Simulation summary

crystal; space group; case; functional; remark; result; lab value
AuKTe; P63/mmc; -; PBEsol0; -; "calculated max. energy gap near E_F 0.722 eV; calculated electronic gap between occupied and empty levels 0.722 eV"; -
Nb2ScLuSi2; P4mm; -; rSCAN; doubtful: it includes the strain energy of another functional's geometry; formation energy referenced to the P4/nmm phases of ScNbSi and LuNbSi 3.021 meV atom⁻¹; -
Al3NiY3Ge2; P31m; neutral germanium-on-aluminum antisite defect (Ge(Al)), vs. pure elements, 27 atoms/cell; MS-B86bl; doubtful: it includes the strain energy of another functional's geometry; formation energy 0.2 eV; -
Mn7CrCo; Fmm2; -; PBEsol+DMFT; -; "maximum PM-phase persistent d-shell moment 0.652 μ_B; largest instantaneous d-electron local moment 2.129 μ_B; quasi-particle mass in units of the bare band mass 1.700"; -
In6P2As3Sb; C2; neutral antimony-on-phosphorus antisite defect (Sb(P)) (site 1 of 2), vs. pure elements, 36 atoms/cell; LDA; doubtful: it includes the strain energy of another functional's geometry; formation energy 0.1 eV; -
BiAgSF2; Cmcm; (110) face, thickness t = 11.0 Å; HSE03; -; electron affinity χ 3.0 eV; -
2Ha-tantalum(IV) selenide; -; antimony atom occupying a tantalum lattice site (Sb(Ta)), 1-in-8 replacement; r2SCAN+D3(BJ); -; "unit cell dimension a 3.504 angstrom; cell parameter along the c axis 12.98 angstrom; mean distance between the dopant and its 6 nearest neighbours 2.753 angstrom; volumetric strain based on volume per atom 3.328 %"; -
AlB2-type TiB2; P6/mmm; (10-11) surface, 8.1 Å film; PBEsol; -; N(E) within ~0.2 eV of E_F 0.247 states/eV per atom; -
Al3Zr2Sc; Imma; -; PET-OMAD-S (machine-learned potential); -; "G_Hill 48.87 GPa; Young's modulus (Voigt–Reuss–Hill average) 124.6 GPa; Poisson's ratio (Hill) 0.275; longitudinal sound velocity v_l (polycrystalline) 5.881 km s⁻¹; shear sound speed (polycrystalline) 3.279 km s⁻¹; θ_D^el 409.0 K"; -
Ti2WSiC4; Pm; neutral tungsten vacancy (V(W)) (site 2 of 2), calculated in a cell of 32 atoms; HISS; -; N(E) within ~0.4 eV of E_F 0.202 states/eV per atom; -
Hf2S3Se; Pm; sheet, 2 layers; LDA; -; electron affinity χ 5.4 eV; -
Ti2PBi; P63/mmc; -; PET-MAD-S 1.6 (machine-learned potential); -; "G_Hill 69.93 GPa; Young's modulus (Voigt–Reuss–Hill average) 172.5 GPa; elastic constant C11 183.2 GPa; elastic constant C12 63.90 GPa; elastic constant C13 73.08 GPa; elastic constant C33 184.7 GPa"; -
AlTa2; I4/mcm; (101) face, thickness t = 13.9 Å; r2SCAN; -; specific surface energy 2.6 J/m^2; -
GeSeS; Pc; -; r2SCAN+D3(BJ); -; "unit cell dimension a 6.250 angstrom; b 8.329 angstrom; cell parameter along the c axis 6.140 angstrom; theoretical density 3.901 g cm⁻³; avg. NN distance r_NN 2.274 angstrom; lattice angle β of the conventional cell 101.9 degrees"; GeSeS (β): density = 3.6 g/cm³ (phase obtained by shock compression)
NbMoN; P3m1; -; PBEsol; -; N(E) within ~0.4 eV of E_F 0.611 states/eV per atom; -
BaCaSn; Pnma; -; MS1; doubtful: it includes the strain energy of another functional's geometry; E_f -0.7 eV atom⁻¹; -